[r²SCAN] a-InGaZnO4 obtained at a quenching rate of 270 K ps⁻¹, O atom (bonded to 3 In and 1 Ga; 2.92 Å from the defect) at an O vacancy holding two H (charge 0; as two H on metals; the missing O was bonded to 2 In, 1 Ga and 1 Zn; nearest metals Ga at 1.8 Å, In at 2.2 Å, In at 2.3 Å, Zn at 2.3 Å and In at 3.6 Å) (remark: not checked against measurements; a learned potential made the glass; with the core hole its sign may differ): initial-state chemical shift of the O 1s binding energy from its mean in the defect-free film = 0.01 eV, initial-state chemical shift of the O 1s XPS binding energy from the same atom's defect-free value = 0.05 eV